* lead hexafluorozirconate in C2/m, monoclinic: r2SCAN volume 14 Å³/atom
* ordered Hf₀.₇₅Ti₀.₂₅N(01-18) surface in R-3m, rhombohedral: r2SCAN electron work function 2.2 eV
* BaSr7Cu16Si8Se32 in I222, (010) surface: r2SCAN surface energy per unit area 0.2 J m⁻²
* W₃₁In(331) surface in Fm-3m, cubic: r2SCAN surface energy per unit area 3.6 J m⁻²
* Sr₃As₄ in Fdd2, orthorhombic: HSE06 calculated direct gap Eg^dir 1.40 eV, calculated Eg^SOC 1.12 eV
* HfCd₇Sb₁₆ in I222, orthorhombic: r²SCAN+rVV10 volume 31 Å³/atom
* Y₂Ir₃Ge₅ in Ibam, orthorhombic: r2SCAN modulus of rigidity (G) 57 GPa, elastic modulus (E) 152 GPa
* o'-P2O5 in Pnma: r²SCAN+rVV10 exfoliation energy 44.9 meV/Å^2
* Bi₁₅InNb₁₆O₆₄ in P1, triclinic: HSE06 calculated Eg^SOC 3.64 eV
* scandium monogermanide(001) surface in Fm-3m, cubic: r2SCAN surface energy per unit area 0.8 J m⁻²
* Sc₅HfN₅(021) surface in Cm, monoclinic, sites: 2: RPA, on RPBE's structures E_ads^RPA(CO) -1.83 eV
* CaAg₈Zn₄ in I4/mmm, tetragonal: r2SCAN calculated energy band gap 0.0 eV
* Ta₄Ni₃(10-12) surface in P6/mmm, hexagonal, no spin: r2SCAN surface energy per unit area 2.6 J m⁻²
* SrRu₂Sb₂ in I4/mmm, tetragonal, neutral ruthenium vacancy defect (VRu): r²SCAN+rVV10 vacancy-induced change in total magnetic moment 0.00 μ_B
* NdMgCu4 in F-43m, (110) surface: r2SCAN electron work function 3.8 eV
* BaCdO2 in Pnma, (011) surface: r2SCAN surface energy per unit area 0.9 J m⁻²